With HSE06, we obtain for C replacing O next to Sc replacing Hf in monoclinic hafnium oxide (space group P2$_{1}$/c, No. 14) (charge 0, spin 1/2, on the O site with 3 Hf at a mean 2.08 Å, about C1 symmetry, nucleus: Hf with 7 O at 2.03 to 2.23 Å, 3.13 Å from the atom with the most spin) (remark: the isotropic part lacks core polarization) an isotropic hyperfine coupling constant of ¹⁷⁷Hf of 25.0 MHz and an axial part (A∥ − A$_{iso}$)/2 of the ¹⁷⁷Hf hyperfine tensor of 1.62 MHz. With transition-state theory on HSE06-D3(BJ)//r²SCAN+rVV10 with a ωB97M-V cluster correction, we obtain for the reaction N-H* + CoCp(CO)2 → N-Co(CO)2* + CpH (first ligand exchange) on β-Si$_{3}$N$_{4}$(0001) with mixed NH$_{2}$ (6.0 per nm²) and NH (6.0 per nm²) termination (1.50 nm² surface cell) (remark: r2SCAN+rVV10 missed its lab check on barriers; the products lie above the transition state) a common logarithm of the rate constant in s⁻¹ for the adsorbed reactant to cross the barrier at 100 °C of -20.7, a common logarithm of the rate constant in s⁻¹ for the adsorbed reactant to cross the barrier at 200 °C of -13.7, a common logarithm of the rate constant in s⁻¹ for the adsorbed reactant to cross the barrier at 300 °C of -9.1 and a common logarithm of the rate constant in s⁻¹ for the adsorbed reactant to cross the barrier at 400 °C of -5.9. With DD-r²SCAN, we obtain for Mg on In's site next to a vacancy of In in bixbyite In2O3 (space group Ia-3) (in its lowest form at each charge) (remark: the supercell may bias an open shell's anisotropy; not checked against measurements) a lowest eigenvalue of the elastic dipole tensor in charge state 0 (positive for lattice expansion) of -2.3 eV, an intermediate principal elastic dipole component, charge 0 (sign convention: positive = expansive) of -1.2 eV and a largest principal value of the elastic dipole tensor in charge state 0 (positive for lattice expansion) of 4.4 eV. With transition-state theory with Eckart tunneling on ωB97M-V//ωB97X-D3(BJ), we obtain for the protonolysis channel of the gas-phase MoF5 + (CH3)2NNH2 reaction leading to Mo(CH3N(CH3)NH)F4 + HF (remark: this method missed its lab check on rates; overstated, as the saddle lies below the reactants) a log10 of the reaction efficiency k/k$_{coll}$ at 100 °C in the high-pressure limit of 0.0, a log10 of the reaction efficiency k/k$_{coll}$ at 200 °C in the high-pressure limit of -0.3, a log10 of the reaction efficiency k/k$_{coll}$ at 300 °C in the high-pressure limit of -1.2 and a log10 of the reaction efficiency k/k$_{coll}$ at 400 °C in the high-pressure limit of -2.0. Calculations on interstitial P in Al$_{8}$SbAs$_{7}$ (space group F-43m, No. 216) (atomically ordered alloy, each species in equilibrium with its pure elemental phase) with r²SCAN with HSE06 band edges + a polaron self-interaction correction (remark: a lower state may be missing; not checked against measurements) yield a formation energy (E$_{F}$ = E$_{g}$/2) of 2.93 eV and an equilibrium charge state for a mid-gap Fermi level of 0.00 e. With rev-vdW-DF2 with HSE06 band edges, we obtain for Au replacing Mo in 2H-molybdenum ditelluride (Δμ$_{i}$ = 0 for all elements, relative to the elemental phases) (remark: not checked against measurements) a formation energy (E$_{F}$ = E$_{g}$/2) of 3.20 eV and an equilibrium charge state for a mid-gap Fermi level of 0.00 e. Calculations on a bilayer of BiTeBr (Te-Bi-Br from the bottom) in AbC AcB stacking (sites lettered from the bottom, anions in capitals) with rev-vdW-DF2 (remark: not checked against measurements) yield a potential step ΔV (upper minus lower vacuum) of -1537.0 mV, an interlayer shear mode frequency in the rigid-layer approximation of 11.7 1/cm and an interlayer breathing mode of rigid layers of 22.1 1/cm. With LC-ωPBE-D3(BJ)/SMD//B3LYP-D4, we obtain for the aqueous cleavage of the In-O bond of In(OH)2(H2O)-OIn(OH)2(H2O) (a cluster model of In2O3) by NH2OH (by its O) (3 further explicit waters, etchant at 1 mol/L, a path on which the metal first binds the new group) (remark: this method missed its lab check; in ωB97M-V/SMD it lies below a neighboring minimum, so is no barrier from that side; includes the metal's uptake of water; the metal may hold too few waters; forms with a further bridge, which can be much lower, were left out) a Gibbs energy ΔG of the In–O bond-breaking transition state TS3 at 25 °C referenced to infinitely separated reactants of -25.4 kJ/mol.